Calculated properties

Crystal; Space group; Functional; Result
Sr2Pd3InGa4; P-4m2; r2SCAN; "ħω_p (intraband, unscreened) 4.73 eV; minimum principal-axis bare plasma energy ħω_p,min 3.08 eV; ħω of the lowest plasmon 12.14 eV; −ε1/ε2 at 633 nm 0.93; percentage of solar radiation absorbed by an opaque slab 31 %; daylight transmission at 10 nm thickness 36 %"
B₂Ni₇Y₃; P6₃/mmc; r2SCAN; "ħω_p (intraband, unscreened) 2.68 eV; minimum principal-axis bare plasma energy ħω_p,min 2.54 eV; ħω of the lowest plasmon 10.44 eV; −ε1/ε2 at 633 nm 0.21; percentage of solar radiation absorbed by an opaque slab 40 %; daylight transmission at 10 nm thickness 24 %"
AgAl₄PtSr₂; Amm2; r2SCAN; "ħω_p (intraband, unscreened) 4.29 eV; minimum principal-axis bare plasma energy ħω_p,min 3.62 eV; ħω of the lowest plasmon 12.51 eV; −ε1/ε2 at 633 nm 0.33; percentage of solar radiation absorbed by an opaque slab 41 %; daylight transmission at 10 nm thickness 39 %"
BiMgNi; P4/nmm; r2SCAN; "ħω_p (intraband, unscreened) 4.16 eV; minimum principal-axis bare plasma energy ħω_p,min 3.59 eV; ħω of the lowest plasmon 14.29 eV; percentage of solar radiation absorbed by an opaque slab 53 %; daylight transmission at 10 nm thickness 34 %; spectral width of the hyperbolic regime 0.00 eV"
Ba₂In₃Mg₄Sn; P4̄m2; r2SCAN; "ħω_p (intraband, unscreened) 4.02 eV; minimum principal-axis bare plasma energy ħω_p,min 2.76 eV; ħω of the lowest plasmon 10.48 eV; −ε1/ε2 at 633 nm 0.07; percentage of solar radiation absorbed by an opaque slab 41 %; daylight transmission at 10 nm thickness 28 %"
Ca8Zn2Al; Immm; r2SCAN; "ħω_p (intraband, unscreened) 2.86 eV; minimum principal-axis bare plasma energy ħω_p,min 1.76 eV; ħω of the lowest plasmon 10.16 eV; −ε1/ε2 at 633 nm 1.0; percentage of solar radiation absorbed by an opaque slab 37 %; daylight transmission at 10 nm thickness 47 %"
Al₇Ni₁₆Zr₆; Fm3̄m; r2SCAN; "ħω_p (intraband, unscreened) 2.33 eV; ħω of the lowest plasmon 16.13 eV; −ε1/ε2 at 633 nm 0.22; percentage of solar radiation absorbed by an opaque slab 38 %; daylight transmission at 10 nm thickness 22 %; avg. Im ε_inter for λ from 800 to 2500 nm 48"
GaGe₂La; P4/mmm; r2SCAN; "ħω_p (intraband, unscreened) 6.55 eV; minimum principal-axis bare plasma energy ħω_p,min 6.02 eV; ħω of the lowest plasmon 14.58 eV; −ε1/ε2 at 633 nm 1.1; percentage of solar radiation absorbed by an opaque slab 24 %; daylight transmission at 10 nm thickness 21 %"
CRu₂Si₂Y₂; C2/m; r2SCAN; "ħω_p (intraband, unscreened) 2.83 eV; minimum principal-axis bare plasma energy ħω_p,min 2.51 eV; ħω of the lowest plasmon 17.39 eV; percentage of solar radiation absorbed by an opaque slab 51 %; daylight transmission at 10 nm thickness 28 %; spectral width of the hyperbolic regime 0.00 eV"
BiIn₆; R3̄; r2SCAN; "ħω_p (intraband, unscreened) 8.03 eV; minimum principal-axis bare plasma energy ħω_p,min 7.95 eV; ħω of the lowest plasmon 11.37 eV; −ε1/ε2 at 633 nm 1.7; percentage of solar radiation absorbed by an opaque slab 14 %; daylight transmission at 10 nm thickness 14 %"
Cr₂Ni₉Zn; P4/mmm; r2SCAN; "ħω_p (intraband, unscreened) 3.18 eV; minimum principal-axis bare plasma energy ħω_p,min 2.74 eV; ħω of the lowest plasmon 11.60 eV; −ε1/ε2 at 633 nm 0.49; percentage of solar radiation absorbed by an opaque slab 31 %; daylight transmission at 10 nm thickness 14 %"
Ag₂GeInS₄; I4̄; r2SCAN; "ħω_p (intraband, unscreened) 1.86 eV; minimum principal-axis bare plasma energy ħω_p,min 1.43 eV; ħω of the lowest plasmon 0.70 eV; interband threshold energy Eib 1.21 eV; optical transparency window width ΔE above the plasmon 0.51 eV; percentage of solar radiation absorbed by an opaque slab 77 %"
ordered SrCu₂As₀.₅P₁.₅; P4̄m2; r2SCAN; "ħω_p (intraband, unscreened) 4.62 eV; minimum principal-axis bare plasma energy ħω_p,min 2.51 eV; ħω of the lowest plasmon 15.09 eV; percentage of solar radiation absorbed by an opaque slab 50 %; daylight transmission at 10 nm thickness 62 %; spectral width of the hyperbolic regime 0.45 eV"
Al₂Fe₃Si₄; Cmcm; r2SCAN; "ħω_p (intraband, unscreened) 3.20 eV; minimum principal-axis bare plasma energy ħω_p,min 1.05 eV; ħω of the lowest plasmon 21.20 eV; percentage of solar radiation absorbed by an opaque slab 55 %; daylight transmission at 10 nm thickness 29 %; spectral width of the hyperbolic regime 0.71 eV"
Ag₄CaMg; F4̄3m; r2SCAN; "ħω_p (intraband, unscreened) 5.92 eV; ħω of the lowest plasmon 9.07 eV; −ε1/ε2 at 633 nm 2.1; percentage of solar radiation absorbed by an opaque slab 21 %; daylight transmission at 10 nm thickness 46 %; avg. Im ε_inter for λ from 800 to 2500 nm 30"
Sc2TiZn; P4/mmm; r2SCAN; "ħω_p (intraband, unscreened) 2.57 eV; minimum principal-axis bare plasma energy ħω_p,min 1.69 eV; ħω of the lowest plasmon 13.87 eV; −ε1/ε2 at 633 nm 0.05; percentage of solar radiation absorbed by an opaque slab 44 %; daylight transmission at 10 nm thickness 30 %"
RhPd2Pt2; R-3m; r2SCAN; "ħω_p (intraband, unscreened) 6.41 eV; minimum principal-axis bare plasma energy ħω_p,min 4.73 eV; −ε1/ε2 at 633 nm 0.91; percentage of solar radiation absorbed by an opaque slab 23 %; daylight transmission at 10 nm thickness 17 %; spectral width of the hyperbolic regime 0.00 eV"
FeNi₂; I4₁/amd; r2SCAN; "ħω_p (intraband, unscreened) 6.32 eV; minimum principal-axis bare plasma energy ħω_p,min 6.22 eV; ħω of the lowest plasmon 12.11 eV; −ε1/ε2 at 633 nm 0.20; percentage of solar radiation absorbed by an opaque slab 33 %; daylight transmission at 10 nm thickness 15 %"
Tl3Ag2PaSe6; C2/m; r2SCAN+rVV10; "ħω_p (intraband, unscreened) 1.85 eV; minimum principal-axis bare plasma energy ħω_p,min 0.50 eV; ħω of the lowest plasmon 12.33 eV; percentage of solar radiation absorbed by an opaque slab 65 %; daylight transmission at 10 nm thickness 47 %; spectral width of the hyperbolic regime 0.06 eV"
CuMgSi; Imm2; r2SCAN; "ħω_p (intraband, unscreened) 5.62 eV; minimum principal-axis bare plasma energy ħω_p,min 5.16 eV; ħω of the lowest plasmon 15.52 eV; percentage of solar radiation absorbed by an opaque slab 43 %; daylight transmission at 10 nm thickness 17 %; spectral width of the hyperbolic regime 0.00 eV"
Ni2Pt3Au; P4/mmm; r2SCAN; "ħω_p (intraband, unscreened) 6.43 eV; minimum principal-axis bare plasma energy ħω_p,min 5.79 eV; −ε1/ε2 at 633 nm 0.63; percentage of solar radiation absorbed by an opaque slab 27 %; daylight transmission at 10 nm thickness 20 %; spectral width of the hyperbolic regime 0.00 eV"
P₃SSc₈Te₃; R3̄m; r2SCAN; "ħω_p (intraband, unscreened) 2.35 eV; minimum principal-axis bare plasma energy ħω_p,min 1.38 eV; ħω of the lowest plasmon 17.11 eV; percentage of solar radiation absorbed by an opaque slab 58 %; daylight transmission at 10 nm thickness 45 %; spectral width of the hyperbolic regime 0.00 eV"
CuTa₂Zn₃; P6₃/mmc; r2SCAN; "ħω_p (intraband, unscreened) 3.45 eV; minimum principal-axis bare plasma energy ħω_p,min 3.38 eV; ħω of the lowest plasmon 16.98 eV; −ε1/ε2 at 633 nm 0.31; percentage of solar radiation absorbed by an opaque slab 41 %; daylight transmission at 10 nm thickness 28 %"
CaMg₃Zn₃; P2₁/m; r2SCAN; "ħω_p (intraband, unscreened) 4.76 eV; minimum principal-axis bare plasma energy ħω_p,min 3.94 eV; ħω of the lowest plasmon 10.87 eV; −ε1/ε2 at 633 nm 0.69; percentage of solar radiation absorbed by an opaque slab 25 %; daylight transmission at 10 nm thickness 21 %"